Computed values

Q: What does PBEsol+DMFT give for a neutral Ru vacancy in Ba2TiRuO6 (P4/mmm) (40-atom cell)?
A: The largest lasting moment of a d shell in the paramagnet is 1.708 μB and the largest instantaneous moment of a d shell is 2.272 μB.

Q: What does PBEsol+DMFT give for a neutral B-site vacancy (site 3 of 3) in HfFeB4 (Cmmm, No. 65) (periodic cell with 24 atoms)?
A: The largest lasting moment of a d shell in the paramagnet is 0.238 μB and the largest instantaneous moment of a d shell is 1.709 μB.

Q: What does PBEsol+DMFT give for NiSn3 (P63/m, No. 176)?
A: The largest lasting moment of a d shell in the paramagnet is 0.026 μB, the largest instantaneous moment of a d shell is 0.956 μB and the mass enhancement of the quasiparticles is 1.094.

Q: What does PBEsol+DMFT give for Mg4MnSTe4 (I-4, No. 82)?
A: The largest lasting moment of a d shell in the paramagnet is 4.792 μB and the largest instantaneous moment of a d shell is 4.814 μB.

Task: estimate the PBEsol+DMFT result for a Co dopant on an Al site (site 3 of 3) in FeAl6 (Cmcm, No. 63) (site fraction 1/24).
Answer: largest lasting moment of a d shell in the paramagnet 0.276 μB and largest instantaneous moment of a d shell 1.633 μB

Task: estimate the PBEsol+DMFT result for a Cr dopant on a Mo site in TaMoN (P4/nmm, No. 129) (site fraction 1/8).
Answer: largest lasting moment of a d shell in the paramagnet 0.100 μB and largest instantaneous moment of a d shell 1.889 μB

Task: estimate the PBEsol+DMFT result for BaCaRuAlO6 (F-43m) (remark: not the ground state).
Answer: largest lasting moment of a d shell in the paramagnet 2.273 μB and largest instantaneous moment of a d shell 2.602 μB

Task: estimate the PBEsol+DMFT result for a neutral Mo-site vacancy (next to 3 Se and 3 Te) in Mo2SSe2Te (P-6m2, No. 187) (periodic cell with 36 atoms).
Answer: largest lasting moment of a d shell in the paramagnet 0.238 μB and largest instantaneous moment of a d shell 1.808 μB

Q: What does PBEsol+DMFT give for Fe2Ni3Cu (P4/mmm, No. 123)?
A: The largest lasting moment of a d shell in the paramagnet is 2.236 μB and the largest instantaneous moment of a d shell is 2.589 μB.

Task: estimate the PBEsol+DMFT result for Zr3TiCu2Au6 (I4mm, No. 107).
Answer: largest lasting moment of a d shell in the paramagnet 0.744 μB, largest instantaneous moment of a d shell 1.750 μB and mass enhancement of the quasiparticles 1.449

Task: estimate the PBEsol+DMFT result for a neutral Mn-site vacancy in a sheet of MnSnS4 (periodic cell with 36 atoms).
Answer: largest lasting moment of a d shell in the paramagnet 3.301 μB and largest instantaneous moment of a d shell 3.518 μB

Task: estimate the PBEsol+DMFT result for TaNiGa (P-6m2, No. 187).
Answer: largest lasting moment of a d shell in the paramagnet 0.109 μB, largest instantaneous moment of a d shell 1.044 μB and mass enhancement of the quasiparticles 1.194

Task: estimate the PBEsol+DMFT result for a Sb dopant on an As site in Rh2Ni2AsP (P4mm, No. 99) (site fraction 1/4).
Answer: largest lasting moment of a d shell in the paramagnet 0.038 μB and largest instantaneous moment of a d shell 1.197 μB

Q: What does PBEsol+DMFT give for PdAuO2 (P63/mmc)?
A: The largest lasting moment of a d shell in the paramagnet is 0.666 μB and the largest instantaneous moment of a d shell is 1.299 μB.

Q: What does PBEsol+DMFT give for Ga substituting for Si in TiMnRuSi (F-43m) (1 in 8)?
A: The largest lasting moment of a d shell in the paramagnet is 1.018 μB and the largest instantaneous moment of a d shell is 2.107 μB.

Q: What does PBEsol+DMFT give for an O dopant on a N site in CaNiCN (P4/nmm, No. 129) (site fraction 1/8)?
A: The largest lasting moment of a d shell in the paramagnet is 0.038 μB and the largest instantaneous moment of a d shell is 0.865 μB.

Task: estimate the PBEsol+DMFT result for NbW3S4Se4 (P-6m2).
Answer: largest lasting moment of a d shell in the paramagnet 0.203 μB and largest instantaneous moment of a d shell 1.692 μB

Task: estimate the PBEsol+DMFT result for Zr2Ta2MoC5 (Cm).
Answer: largest lasting moment of a d shell in the paramagnet 0.095 μB and largest instantaneous moment of a d shell 1.744 μB

Q: What does PBEsol+DMFT give for a neutral Mn-site vacancy in MnPd2Ga (P4/mmm, No. 123) (periodic cell with 32 atoms)?
A: The largest lasting moment of a d shell in the paramagnet is 3.939 μB and the largest instantaneous moment of a d shell is 4.026 μB.

Task: estimate the PBEsol+DMFT result for an As dopant on a Te site (site 2 of 4) in W3VS4Te4 (P3m1, No. 156) (site fraction 1/16).
Answer: largest lasting moment of a d shell in the paramagnet 0.800 μB and largest instantaneous moment of a d shell 2.031 μB

Task: estimate the PBEsol+DMFT result for LT-TiPtGe.
Answer: largest lasting moment of a d shell in the paramagnet 0.067 μB and largest instantaneous moment of a d shell 1.557 μB

Q: What does PBEsol+DMFT give for MgHfNiZn(110) (F-43m, No. 216) (t_film = 4.4 Å)?
A: The largest lasting moment of a d shell in the paramagnet is 0.057 μB, the largest instantaneous moment of a d shell is 0.988 μB and the mass enhancement of the quasiparticles is 1.081.

Task: estimate the PBEsol+DMFT result for GdFeO3-type BiMnO3(100) (t_film = 8.4 Å).
Answer: largest lasting moment of a d shell in the paramagnet 3.916 μB and largest instantaneous moment of a d shell 3.995 μB

Q: What does PBEsol+DMFT give for Li2Cu2TeO6 (C2/m, No. 12)?
A: The largest lasting moment of a d shell in the paramagnet is 0.872 μB and the largest instantaneous moment of a d shell is 0.945 μB.

Q: What does PBEsol+DMFT give for NbAl (P4/nmm)?
A: The largest lasting moment of a d shell in the paramagnet is 0.110 μB, the largest instantaneous moment of a d shell is 1.745 μB and the mass enhancement of the quasiparticles is 1.083.

Q: What does PBEsol+DMFT give for Sc4Ir2Rh(0001) (R-3m, No. 166) (t_film = 7.3 Å)?
A: The largest lasting moment of a d shell in the paramagnet is 0.010 μB, the largest instantaneous moment of a d shell is 1.188 μB and the mass enhancement of the quasiparticles is 1.004.

Task: estimate the PBEsol+DMFT result for an In dopant on a Si site in Fe5Al2Si (Fmmm, No. 69) (site fraction 1/4).
Answer: largest lasting moment of a d shell in the paramagnet 2.095 μB and largest instantaneous moment of a d shell 2.456 μB

Task: estimate the PBEsol+DMFT result for Ge substituting for Al (next to 2 Co, 2 Ni and 4 Pt) in CoPt3Ni2Al6 (C2/m) (1 in 12) (remark: not the ground state).
Answer: largest lasting moment of a d shell in the paramagnet 0.668 μB and largest instantaneous moment of a d shell 1.450 μB

Task: estimate the PBEsol+DMFT result for Zr5Ti3O4 (Cm).
Answer: largest lasting moment of a d shell in the paramagnet 0.108 μB, largest instantaneous moment of a d shell 1.546 μB and mass enhancement of the quasiparticles 1.114

Task: estimate the PBEsol+DMFT result for a Ca dopant on a Ni site in NiO (R-3m, No. 166) (site fraction 1/14).
Answer: largest lasting moment of a d shell in the paramagnet 1.884 μB and largest instantaneous moment of a d shell 1.912 μB

Task: estimate the PBEsol+DMFT result for the (100) surface of MnRh2Sb (I4/mmm) (6.1 Å film).
Answer: largest lasting moment of a d shell in the paramagnet 4.097 μB and largest instantaneous moment of a d shell 4.165 μB

Q: What does PBEsol+DMFT give for the (10-11) surface of Ni4Zn (R-3m) (4.3 Å film)?
A: The largest lasting moment of a d shell in the paramagnet is 0.507 μB, the largest instantaneous moment of a d shell is 1.026 μB and the mass enhancement of the quasiparticles is 3.220.